First-principles data

[r2SCAN+rVV10 with HSE06 band edges] 1L PtSe₂/Al(100) (remark: this method failed a lab check: a barrier's change between two contacts, against spectra): n-type barrier height = 0.939 eV, p-type barrier height = 0.802 eV
[r2SCAN with HSE06 band edges] NiSi₂ on InGaP₂(110) (remark: this method failed a lab check: a barrier's change between two contacts on one III–V crystal; this method failed a lab check: a barrier's change between two nitrides or other such compounds on Si or Ge): n-type barrier height = 0.88 eV, p-type barrier height = 0.85 eV